Task: estimate the r2SCAN meta-GGA result for Fe₂Ru₃RhSn₂ [P-4m2, tetragonal].
Answer: bulk modulus 215 GPa

Task: estimate the r2SCAN meta-GGA result for HfNb₃S₂ [Pmma, orthorhombic].
Answer: bulk modulus 71 GPa

Q: What does r2SCAN meta-GGA give for Ca₄Y₄Mn₂Fe₂GaZr₃O₂₄ [Cc, monoclinic]?
A: The bulk modulus is 177 GPa.

Task: estimate the r2SCAN meta-GGA result for NaCa₂CuS₃ [R3m, rhombohedral].
Answer: bulk modulus 47 GPa

Task: estimate the r2SCAN meta-GGA result for CaGe₂Br₆ [P-31m, trigonal].
Answer: bulk modulus 31 GPa

As measured, Ga2O3 (β, C2/m) has a bulk modulus of 185 GPa (single crystal).
Task: estimate the r2SCAN meta-GGA result for Rh2O3(II)-type gallium oxide.
Answer: bulk modulus 235 GPa

Task: estimate the r2SCAN meta-GGA result for VTcO₃ [R3c, rhombohedral].
Answer: bulk modulus 211 GPa

Q: What does r2SCAN meta-GGA give for Mg2TiNbO5N [Pbca]?
A: The bulk modulus is 164 GPa.

Q: What does r2SCAN meta-GGA give for K₅In₇ [P4/mmm, tetragonal]?
A: The bulk modulus is 15 GPa.

Q: What does r2SCAN+U give for LiBeTiF₇ [P2₁3, cubic]?
A: The bulk modulus is 25 GPa.

Q: What does r2SCAN+U give for Ni₉O₁₀ [P-1, triclinic]?
A: The bulk modulus is 189 GPa.

Q: What does r2SCAN+U give for BeMnO₂ [Pca2₁, orthorhombic]?
A: The bulk modulus is 163 GPa.

Q: What does GGA-PBEsol give for dicobalt nitride (Co₂N) [Cmmm, orthorhombic]?
A: The bulk modulus is 270 GPa.

Task: estimate the r2SCAN meta-GGA result for Ti₄Ni₂C [Fd-3m, cubic].
Answer: bulk modulus 184 GPa

Task: estimate the r2SCAN meta-GGA result for TcRu₃ [Pmm2, orthorhombic].
Answer: bulk modulus 337 GPa

Task: estimate the r2SCAN meta-GGA result for HfFe₇Co₈ [Pm-3m, cubic].
Answer: bulk modulus 190 GPa

Task: estimate the r2SCAN meta-GGA result for GeMoO4 [P-1].
Answer: bulk modulus 244 GPa

Task: estimate the r2SCAN meta-GGA result for NbVN2 [P63/mmc].
Answer: bulk modulus 293 GPa

Q: What does r2SCAN+rVV10 give for Pd₄Ag₂Hg₈Cd₄S₃ [P-4m2, tetragonal]?
A: The bulk modulus is 76 GPa.

Q: What does r2SCAN+U give for Sr2FeWO6 [P21/c]?
A: The bulk modulus is 143 GPa.

Task: estimate the r2SCAN+rVV10 result for BeSi₂O₅ [Ccc2, orthorhombic].
Answer: bulk modulus 81 GPa

Task: estimate the r2SCAN meta-GGA result for NaOsSiO₅ [C2/c, monoclinic].
Answer: bulk modulus 117 GPa

Task: estimate the GGA-PBEsol result for Pt₂Al₃Si [Pn-3m, cubic].
Answer: bulk modulus 152 GPa

Task: estimate the r2SCAN meta-GGA result for Sr₂IrO₅ [P2₁/c, monoclinic].
Answer: bulk modulus 99 GPa